compound; system; theory; remark; Bader charge of Co (ground state) [e]; Bader charge of Co (with the core hole, counting its charge) [e]; local spin moment of Co (ground state) [μB]; local spin moment of Co (with the core hole) [μB]
bare Co(0001); "surface Co atom (bonded to 9 Co, and to N and 2 Si of the adsorbate; level with the adsorbate-free surface's top heavy atom) beside intact adsorbed trisilylamine, coverage 1.19 per nm²"; r²SCAN on r²SCAN+rVV10 geometries; at best metastable, as a reacted form is lower; 0.17; 0.04; 1.88; 0.54